At the r2SCAN+rVV10 level, a sheet of BP shows an EA of 4.19 eV. According to rSCAN, an atomically thin sheet of MoTe2 has an EA of 3.99 eV. According to GGA-PBE, a sheet of MgCdCl4 (on the lattice of MgZnCl4) has an EA of 3.28 eV. At the GGA-PBE level, a sheet of In2GaS3 shows an EA of 4.44 eV. According to HSE03, a sheet of Bi2AlSbTe6 (remark: doubtful) has an EA of 4.09 eV. At the PBE0@PBE level, an atomically thin sheet of ZrS2 (+1.5% uniaxial strain along a shortest lattice vector) shows an EA of 4.45 eV. According to PW91, an atomically thin sheet of SnZnSSe (-2% uniaxial strain in its plane, at right angles to a shortest lattice vector) (remark: doubtful) has an EA of 4.66 eV. At the revPBE level, a sheet of BiSb5Te9 (-1% uniaxial strain in its plane, at right angles to a shortest lattice vector) shows an EA of 4.23 eV.